r2SCAN meta-GGA predicts that the (10-12) surface of Mg4Sb2O9 (space group P-3c1) has a surface energy per unit area of 1.36 J/m2.
r2SCAN+rVV10 gives a (001) slab of MgSnSe2 (space group Pnma) a surface energy per unit area of 0.29 J/m2.
r2SCAN+rVV10 predicts that a (11-20) slab of 8H-silicon carbide has a surface energy per unit area of 3.35 J/m2. In experiments on SiC (phase not stated), the mean surface energy is 2.8 J/m² (ceramic).
r2SCAN+D4 predicts that a (001) slab of Nb3Te2Br4 (space group P-1) has a surface energy per unit area of 0.13 J/m2.
r2SCAN meta-GGA predicts that a (111) slab of In2Cr3O12 (space group P2_13) (without spin polarization) (remark: may be polar) has a surface energy per unit area of 0.67 J/m2.
r2SCAN meta-GGA predicts that the (101) surface of PaCoSi (space group Pnma) (no spin) (remark: perhaps lowered by a distortion) has a surface energy per unit area of 1.48 J/m2.
r2SCAN meta-GGA predicts that a (010) slab of BiTa29N50 (space group Amm2) has a surface energy per unit area of 1.48 J/m2.
r2SCAN meta-GGA gives the (110) surface of Ni12Pt12Si22BAs (space group P1) (no spin) a surface energy per unit area of 1.35 J/m2.
r2SCAN meta-GGA predicts that the (211) surface of BaSrTi2O6 (space group P4/mmm) has a surface energy per unit area of 1.24 J/m2.
r2SCAN meta-GGA predicts that a (011) slab of Hf2ZrAlN (space group Cmcm) has a surface energy per unit area of 2.09 J/m2.
r2SCAN meta-GGA predicts that the (110) surface of B33 HfPt (space group Cmcm) has a surface energy per unit area of 1.98 J/m2.
r2SCAN meta-GGA gives a (101) slab of BeAlF5 (space group Pnma) a surface energy per unit area of 0.64 J/m2.